Task: estimate the DFT-PBEsol result for Ga3Al2InSb6 (space group Cm) (+1.6% uniaxial strain along [100]).
Answer: theoretical bandgap 0.00 eV

Task: estimate the DFT-r2SCAN result for orthorhombic PbZn2SeTe2 (space group Imm2, #44) (remark: doubtful).
Answer: direction-averaged hole mass mh (harmonic mean) 0.442 m_e

Q: What does rev-vdW-DF2 give for monoclinic Sc6Se2Te7 (space group C2/m, #12)?
A: The formation energy from the elements is -1.30 eV per atom.

Q: What does DFT-PBEsol give for cubic NiSi2 (space group Fm-3m, #225) (-3% uniaxial strain along [110], other dimensions held) (remark: without LO-TO splitting)?
A: The ω_max(Γ) is 364 cm-1.